rev-vdW-DF2//r²SCAN+rVV10 gives the etch step (*O)2Si(OH)2 + HF(g) + H2O(g) → (*O)SiF(OH)2 + *OH + H2O(g) (HF breaking the Si-O back bond, with H2O as the proton's relay) on OH-covered amorphous SiO2 (4.1 nm⁻²) (Si site, starting Si-O bonds (Å): 1.60, 1.63, 1.64, 1.64, cell 1.45 nm²) (remark: r2SCAN+rVV10 missed its lab check on barriers; one patch of a glass that a learned potential made; one site of one small amorphous model; the surface is metastable, as it has a lower form) an activation barrier (from the adsorbed state) of 0.95 eV, a transition-state energy (relative to the separated reactants) of -0.42 eV and a reverse barrier (from the adsorbed products) of 0.65 eV.